{"formula": "Pt(001)/scheelite-type LiYF4(112)", "xc": "r²SCAN+rVV10 with HSE06 band edges", "electron barrier [eV]": 5.11}
{"formula": "SnSe(010) (Cmcm) covered by orthorhombic YCuS2(100)", "xc": "r²SCAN+rVV10 with HSE06 band edges", "valence offset (film less substrate) [eV]": -1.40, "conduction offset (film less substrate) [eV]": 0.759}
{"formula": "P42/mnm MoO2(100) on Cmc21 Zn2PN3(100)", "xc": "r²SCAN+rVV10 with HSE06 band edges", "remark": "this method failed a lab check: a barrier's change between two metals on one substrate", "electron barrier [eV]": 2.88, "hole barrier [eV]": 1.33}
{"formula": "Cl in Cu at 550 K", "xc": "r²SCAN", "free energy of segregation to grain boundaries [eV]": -1.09, "segregation energy at the deepest site [eV]": -1.34, "volume added per dissolved atom [Å³]": 8.57}
{"formula": "Fdd2 Sr3P4(010) on I4/mmm Ba2ZrO4(001), fit 2", "xc": "r²SCAN+rVV10", "work of separation [J/m²]": 0.549, "shortest distance across [Å]": 2.46, "interface dipole [eV]": 0.809}
{"formula": "Cc Cu2GeS3(010) on F-43m InSb(110)", "xc": "r²SCAN+rVV10", "work of separation [J/m²]": 0.543, "shortest distance across [Å]": 2.51, "interface dipole [eV]": 0.671}
{"formula": "Im-3m Na(111) on Fm-3m Ir2P(111)", "xc": "r²SCAN+rVV10", "work of separation [J/m²]": 1.60, "shortest distance across [Å]": 2.83, "contact potential [eV]": -2.39}
{"formula": "orthorhombic BaBr2(001) on hexagonal MoSe2(0001)", "xc": "r²SCAN+rVV10", "work of separation [J/m²]": 0.276, "shortest distance across [Å]": 3.44, "interface dipole [eV]": 0.200}
{"formula": "Rh3Ir5", "sg": "P4/mmm", "xc": "r²SCAN", "bulk modulus [GPa]": 342}
{"formula": "orthorhombic Na2S5(001) covered by orthorhombic CdP2(100)", "xc": "r²SCAN+rVV10 with HSE06 band edges", "valence offset (film less substrate) [eV]": 0.756, "conduction offset (film less substrate) [eV]": 0.0928}
{"formula": "hexagonal NbB2(10-11) on hexagonal WSe2(0001)", "xc": "r²SCAN+rVV10", "shortest distance across [Å]": 2.86, "interface dipole [eV]": 0.308}
{"formula": "hexagonal MnSb(10-10) on cubic PdCu3(110)", "xc": "r²SCAN+rVV10", "work of separation [J/m²]": 2.30, "shortest distance across [Å]": 2.45, "contact potential [eV]": 0.225}
{"formula": "Fm-3m Cu(110) on P63/mmc SrIn2P2(0001)", "xc": "r²SCAN+rVV10", "remark": "this method failed a lab check: work of separation", "work of separation [J/m²]": 2.42}
{"formula": "hexagonal NbAu2(11-20) on cubic LaZn(100), coincidence cell 3", "xc": "r²SCAN+rVV10", "work of separation [J/m²]": 3.33, "shortest distance across [Å]": 2.49, "contact potential [eV]": 0.881}
{"formula": "In0.6875Ga0.3125As/CdS0.375Se0.625 heterojunction on InP(110)", "xc": "HSE06 with spin–orbit coupling", "hole barrier from the first layer into the second [eV]": 0.972, "calculated first layer's gap [eV]": 0.500, "calculated second layer's gap [eV]": 1.56}
{"formula": "Fm-3m PrH2(111) on P63/mmc Nb2GaC(0001), fit 2", "xc": "r²SCAN+rVV10", "work of separation [J/m²]": 2.42, "shortest distance across [Å]": 1.92, "contact potential [eV]": -2.06}
{"formula": "Pm-3m YZn(110) on F-43m ScNiSb(110)", "xc": "r²SCAN+rVV10", "remark": "this method failed a lab check: work of separation", "work of separation [J/m²]": 2.39}
{"formula": "orthorhombic YFeO3(100) on ferroelectric orthorhombic HfO2(110)", "xc": "r²SCAN+rVV10", "work of separation [J/m²]": 2.42, "shortest distance across [Å]": 2.03, "interface dipole [eV]": 0.719}
{"formula": "cubic ZrIr3(111) on hexagonal C(0001)", "xc": "r²SCAN+rVV10", "work of separation [J/m²]": 0.746, "shortest distance across [Å]": 2.22, "contact potential [eV]": 0.441}
{"formula": "cubic ScPt(111) on orthorhombic AlInN2(100) [wurtzite (11-20)], coincidence cell 2", "xc": "r²SCAN+rVV10", "shortest distance across [Å]": 1.95, "interface dipole [eV]": -1.20}
{"formula": "trigonal PtSe2(0001) on monoclinic Nb2O5(001)", "xc": "r²SCAN+rVV10", "shortest distance across [Å]": 2.87, "interface dipole [eV]": -0.276}
{"formula": "1L-HfNI/1L-Mo0.75W0.25S2", "xc": "r²SCAN+rVV10", "binding energy [meV/Å²]": 16.9, "spacing [Å]": 3.57, "interface dipole [eV]": -0.115}
{"formula": "B1 ErAs(100) on cubic HfN(100)", "xc": "r²SCAN+rVV10", "work of separation [J/m²]": 1.31, "shortest distance across [Å]": 2.80, "contact potential [eV]": 1.92}
{"formula": "film of face-centered cubic Pt(100) on monoclinic B4C(010)", "xc": "r²SCAN+rVV10 with HSE06 band edges", "remark": "this method failed a lab check: a barrier's change between two metals on one substrate", "electron barrier [eV]": 2.64, "hole barrier [eV]": 1.14}